First-principles data

Crystal	Symmetry	Functional	Result
BaCu$_{5}$Au$_{7}$	Imm2	DFT-r2SCAN	electric field gradient V$_{zz}$ at Ba -1.40 ×10²¹ V/m²; asymmetry parameter of the electric field gradient at Ba 0.98; absolute value of the nuclear quadrupole coupling constant of barium 8.00 MHz; maximum barium nuclear quadrupole resonance (NQR) frequency 4.59 MHz
V$_{4}$GeC$_{2}$S	P$\bar{6}$m2	DFT-r2SCAN	electric field gradient V$_{zz}$ at Ge -17.4 ×10²¹ V/m²; asymmetry parameter of the electric field gradient at Ge 0.00; absolute value of the nuclear quadrupole coupling constant of germanium 82.3 MHz; maximum germanium nuclear quadrupole resonance (NQR) frequency 13.7 MHz; electric field gradient V$_{zz}$ at C 0.38 ×10²¹ V/m²; asymmetry parameter of the electric field gradient at C 0.00
Nb$_{5}$W$_{4}$Al	P4/mmm	DFT-r2SCAN	electric field gradient V$_{zz}$ at Al -0.49 ×10²¹ V/m²; asymmetry parameter of the electric field gradient at Al 0.00; absolute value of the nuclear quadrupole coupling constant of aluminum 1.73 MHz; maximum aluminum nuclear quadrupole resonance (NQR) frequency 0.519 MHz
CrB-type CaSi	Cmcm	DFT-r2SCAN	electric field gradient V$_{zz}$ at Ca -0.81 ×10²¹ V/m²; asymmetry parameter of the electric field gradient at Ca 0.21; absolute value of the nuclear quadrupole coupling constant of calcium 0.803 MHz; maximum calcium nuclear quadrupole resonance (NQR) frequency 0.171 MHz; electric field gradient V$_{zz}$ at Si -3.05 ×10²¹ V/m²; asymmetry parameter of the electric field gradient at Si 0.93
NiCu3	I4/mmm	DFT-r2SCAN	electric field gradient V$_{zz}$ at Ni -0.33 ×10²¹ V/m²; asymmetry parameter of the electric field gradient at Ni 0.00; absolute value of the nuclear quadrupole coupling constant of nickel 1.31 MHz; maximum nickel nuclear quadrupole resonance (NQR) frequency 0.653 MHz
CaGaAl	P$\bar{6}$m2	DFT-r2SCAN	electric field gradient V$_{zz}$ at Ca 0.66 ×10²¹ V/m²; asymmetry parameter of the electric field gradient at Ca 0.00; absolute value of the nuclear quadrupole coupling constant of calcium 0.655 MHz; maximum calcium nuclear quadrupole resonance (NQR) frequency 0.140 MHz; electric field gradient V$_{zz}$ at Ga 8.95 ×10²¹ V/m²; asymmetry parameter of the electric field gradient at Ga 0.00
C$_{6}$H$_{20}$N$_{2}$S$_{6}$	P2/c	r²SCAN+rVV10	electric field gradient V$_{zz}$ at N -3.10 ×10²¹ V/m²; asymmetry parameter of the electric field gradient at N 0.02; absolute value of the nuclear quadrupole coupling constant of nitrogen 1.53 MHz; maximum nitrogen nuclear quadrupole resonance (NQR) frequency 1.16 MHz
C$_{15}$H$_{15}$BrO$_{3}$	P2$_{1}$	r²SCAN+rVV10	electric field gradient V$_{zz}$ at Br 74.8 ×10²¹ V/m²; asymmetry parameter of the electric field gradient at Br 0.12; absolute value of the nuclear quadrupole coupling constant of bromine 558 MHz; maximum bromine nuclear quadrupole resonance (NQR) frequency 280 MHz
La$_{2}$CuS$_{4}$	P2$_{1}$/c	DFT-r2SCAN	electric field gradient V$_{zz}$ at Cu 7.85 ×10²¹ V/m²; asymmetry parameter of the electric field gradient at Cu 0.17; absolute value of the nuclear quadrupole coupling constant of copper 41.8 MHz; maximum copper nuclear quadrupole resonance (NQR) frequency 21.0 MHz
Ti$_{3}$NiRh$_{2}$Ga$_{3}$	P$\bar{6}$2m	DFT-r2SCAN	electric field gradient V$_{zz}$ at Ti 1.93 ×10²¹ V/m²; asymmetry parameter of the electric field gradient at Ti 0.58; absolute value of the nuclear quadrupole coupling constant of titanium 11.5 MHz; maximum titanium nuclear quadrupole resonance (NQR) frequency 2.38 MHz; electric field gradient V$_{zz}$ at Ni 1.76 ×10²¹ V/m²; asymmetry parameter of the electric field gradient at Ni 0.00
K$_{2}$TiTeS$_{2}$	Cmcm	r²SCAN+rVV10	electric field gradient V$_{zz}$ at K 1.33 ×10²¹ V/m²; asymmetry parameter of the electric field gradient at K 0.99; absolute value of the nuclear quadrupole coupling constant of potassium 1.94 MHz; maximum potassium nuclear quadrupole resonance (NQR) frequency 1.12 MHz; electric field gradient V$_{zz}$ at Ti 3.82 ×10²¹ V/m²; asymmetry parameter of the electric field gradient at Ti 0.41
La$_{6}$Mg$_{2}$CO	Fm$\bar{3}$m	DFT-r2SCAN	electric field gradient V$_{zz}$ at La -23.2 ×10²¹ V/m²; asymmetry parameter of the electric field gradient at La 0.00; absolute value of the nuclear quadrupole coupling constant of lanthanum 115 MHz; maximum lanthanum nuclear quadrupole resonance (NQR) frequency 24.7 MHz; electric field gradient V$_{zz}$ at Mg 0.00 ×10²¹ V/m²; electric field gradient V$_{zz}$ at C 0.00 ×10²¹ V/m²
K$_{2}$Hf(OH)$_{6}$	R$\bar{3}$	r²SCAN+rVV10	electric field gradient V$_{zz}$ at H 3.23 ×10²¹ V/m²; asymmetry parameter of the electric field gradient at H 0.01; absolute value of the nuclear quadrupole coupling constant of hydrogen 0.223 MHz; maximum hydrogen nuclear quadrupole resonance (NQR) frequency 0.168 MHz
BiMgTiO$_{5}$	P2$_{1}$/c	DFT-r2SCAN	electric field gradient V$_{zz}$ at Bi -14.8 ×10²¹ V/m²; asymmetry parameter of the electric field gradient at Bi 0.67; absolute value of the nuclear quadrupole coupling constant of bismuth 151 MHz; maximum bismuth nuclear quadrupole resonance (NQR) frequency 24.2 MHz; electric field gradient V$_{zz}$ at Mg -0.94 ×10²¹ V/m²; asymmetry parameter of the electric field gradient at Mg 0.92
Ti$_{2}$WPd	P4/mmm	DFT-r2SCAN	electric field gradient V$_{zz}$ at Ti 3.38 ×10²¹ V/m²; asymmetry parameter of the electric field gradient at Ti 0.86; absolute value of the nuclear quadrupole coupling constant of titanium 20.2 MHz; maximum titanium nuclear quadrupole resonance (NQR) frequency 3.98 MHz; electric field gradient V$_{zz}$ at W -24.9 ×10²¹ V/m²; asymmetry parameter of the electric field gradient at W 0.00
Y$_{2}$Pd$_{6}$P	Fm$\bar{3}$m	DFT-r2SCAN	electric field gradient V$_{zz}$ at Y 0.00 ×10²¹ V/m²; electric field gradient V$_{zz}$ at P 0.00 ×10²¹ V/m²
Ba$_{3}$ScZr$_{2}$O$_{9}$	P$\bar{3}$m1	DFT-r2SCAN	electric field gradient V$_{zz}$ at Sc -0.05 ×10²¹ V/m²; asymmetry parameter of the electric field gradient at Sc 0.00; absolute value of the nuclear quadrupole coupling constant of scandium 0.270 MHz; maximum scandium nuclear quadrupole resonance (NQR) frequency 0.058 MHz; electric field gradient V$_{zz}$ at Zr -0.04 ×10²¹ V/m²; asymmetry parameter of the electric field gradient at Zr 0.00
Mg$_{3}$RhIr$_{2}$Ga$_{3}$	P$\bar{6}$2m	DFT-r2SCAN	electric field gradient V$_{zz}$ at Ga 9.19 ×10²¹ V/m²; asymmetry parameter of the electric field gradient at Ga 0.36; absolute value of the nuclear quadrupole coupling constant of gallium 38.0 MHz; maximum gallium nuclear quadrupole resonance (NQR) frequency 19.4 MHz
Y2MgRh5Si2	P4/mbm	DFT-r2SCAN	electric field gradient V$_{zz}$ at Y 6.65 ×10²¹ V/m²; asymmetry parameter of the electric field gradient at Y 0.77; electric field gradient V$_{zz}$ at Mg 0.16 ×10²¹ V/m²; asymmetry parameter of the electric field gradient at Mg 0.00; absolute value of the nuclear quadrupole coupling constant of magnesium 0.779 MHz; maximum magnesium nuclear quadrupole resonance (NQR) frequency 0.234 MHz
TiIr2Pd	P4/mmm	DFT-r2SCAN	electric field gradient V$_{zz}$ at Ti -1.38 ×10²¹ V/m²; asymmetry parameter of the electric field gradient at Ti 0.00; absolute value of the nuclear quadrupole coupling constant of titanium 8.23 MHz; maximum titanium nuclear quadrupole resonance (NQR) frequency 1.76 MHz; electric field gradient V$_{zz}$ at Pd -1.46 ×10²¹ V/m²; asymmetry parameter of the electric field gradient at Pd 0.00
Pb$_{2}$CdNpO$_{6}$	P2$_{1}$/c	r²SCAN+U	electric field gradient V$_{zz}$ at Pb -10.8 ×10²¹ V/m²; asymmetry parameter of the electric field gradient at Pb 0.10; electric field gradient V$_{zz}$ at Cd 6.87 ×10²¹ V/m²; asymmetry parameter of the electric field gradient at Cd 0.73
RbTlMgBr$_{6}$	P312	r²SCAN+rVV10	electric field gradient V$_{zz}$ at Mg -0.075 ×10²¹ V/m²; asymmetry parameter of the electric field gradient at Mg 0.00; absolute value of the nuclear quadrupole coupling constant of magnesium 0.362 MHz; maximum magnesium nuclear quadrupole resonance (NQR) frequency 0.109 MHz; electric field gradient V$_{zz}$ at Br 24.3 ×10²¹ V/m²; asymmetry parameter of the electric field gradient at Br 0.72
MgZrCu2	P63/mmc	DFT-r2SCAN	electric field gradient V$_{zz}$ at Mg 2.51 ×10²¹ V/m²; asymmetry parameter of the electric field gradient at Mg 0.00; absolute value of the nuclear quadrupole coupling constant of magnesium 12.1 MHz; maximum magnesium nuclear quadrupole resonance (NQR) frequency 3.62 MHz; electric field gradient V$_{zz}$ at Zr -4.12 ×10²¹ V/m²; asymmetry parameter of the electric field gradient at Zr 0.00
Cr(PO$_{4}$)F	C2/c	r²SCAN+U	electric field gradient V$_{zz}$ at F 14.3 ×10²¹ V/m²; asymmetry parameter of the electric field gradient at F 0.38
Na$_{2}$Pb(CO$_{3}$)$_{2}$	R$\bar{3}$	DFT-r2SCAN	electric field gradient V$_{zz}$ at C 3.02 ×10²¹ V/m²; asymmetry parameter of the electric field gradient at C 0.00; electric field gradient V$_{zz}$ at O -12.5 ×10²¹ V/m²; asymmetry parameter of the electric field gradient at O 0.93; absolute value of the nuclear quadrupole coupling constant of oxygen 7.75 MHz; maximum oxygen nuclear quadrupole resonance (NQR) frequency 2.07 MHz
rhombohedral La$_{2}$NiMnO$_{6}$	R$\bar{3}$	r²SCAN+U	electric field gradient V$_{zz}$ at O 7.19 ×10²¹ V/m²; asymmetry parameter of the electric field gradient at O 0.13; absolute value of the nuclear quadrupole coupling constant of oxygen 4.45 MHz; maximum oxygen nuclear quadrupole resonance (NQR) frequency 1.33 MHz
MgMn$_{3}$Br$_{8}$	R$\bar{3}$m	r²SCAN+U+rVV10	electric field gradient V$_{zz}$ at Mg 0.091 ×10²¹ V/m²; asymmetry parameter of the electric field gradient at Mg 0.00; absolute value of the nuclear quadrupole coupling constant of magnesium 0.439 MHz; maximum magnesium nuclear quadrupole resonance (NQR) frequency 0.132 MHz; electric field gradient V$_{zz}$ at Mn 0.37 ×10²¹ V/m²; asymmetry parameter of the electric field gradient at Mn 0.25
Li$_{2}$CdSiO$_{4}$	Pnma	DFT-r2SCAN	electric field gradient V$_{zz}$ at Si 0.44 ×10²¹ V/m²; asymmetry parameter of the electric field gradient at Si 0.73
SrCa$_{2}$AlO	P4/mmm	DFT-r2SCAN	electric field gradient V$_{zz}$ at O -0.29 ×10²¹ V/m²; asymmetry parameter of the electric field gradient at O 0.00; absolute value of the nuclear quadrupole coupling constant of oxygen 0.177 MHz; maximum oxygen nuclear quadrupole resonance (NQR) frequency 0.053 MHz
Mg$_{3}$TeO$_{6}$	P2$_{1}$/c	DFT-r2SCAN	electric field gradient V$_{zz}$ at Te -0.75 ×10²¹ V/m²; asymmetry parameter of the electric field gradient at Te 1
ScZrRuGa	P4mm	DFT-r2SCAN	electric field gradient V$_{zz}$ at Sc -0.18 ×10²¹ V/m²; asymmetry parameter of the electric field gradient at Sc 0.00; absolute value of the nuclear quadrupole coupling constant of scandium 0.937 MHz; maximum scandium nuclear quadrupole resonance (NQR) frequency 0.201 MHz; electric field gradient V$_{zz}$ at Zr 0.49 ×10²¹ V/m²; asymmetry parameter of the electric field gradient at Zr 0.00
SrGaSi	Pmmm	DFT-r2SCAN	electric field gradient V$_{zz}$ at Ga -1.00 ×10²¹ V/m²; asymmetry parameter of the electric field gradient at Ga 0.12; absolute value of the nuclear quadrupole coupling constant of gallium 4.13 MHz; maximum gallium nuclear quadrupole resonance (NQR) frequency 2.07 MHz; electric field gradient V$_{zz}$ at Si -1.55 ×10²¹ V/m²; asymmetry parameter of the electric field gradient at Si 0.54